Calculated properties

## K2Na2PdSe4 in Cmmm
r2SCAN+rVV10 results
calculated density: 3.87 g/cm3
E_hull (compound itself excluded from the hull): 57 meV per atom
cohesive energy: 3.12 eV per atom

## Pd2PtCu in Imma
r2SCAN results
calculated density: 13.73 g/cm3
E_hull (compound itself excluded from the hull): 22 meV per atom
cohesive energy: 4.52 eV per atom
total density of states (TDOS) at EF: 0.82 per eV per atom